Simulation summary

Crystal & Space group & Case & Method & Remark & Result & observed \\
\hline
Mo$_{2}$WS$_{3}$Se$_{3}$ & Cm & - & MACE-MPA-0+D3(BJ) (machine-learned potential) & - & bulk modulus K 71 GPa & - \\
A-type Lu2O3 & P-3m1 & Pb substituting for Lu, under -1.5% of biaxial strain in the (0001) plane, 1 in 12 & PBE0 & doubtful & total spin moment m$_{s}$ of the cell 1 μ_B & - \\
β-TaNO & P21/c & (001) surface, 10.3 Å film & PBE & - & ionization potential (IP) 6.92 eV & - \\
delta-TiN(001) surface & - & 6.3 Å film & PBE & - & WF 2.72 eV & TiN (Fm-3m): work function = 4.5 eV (approximate value) \\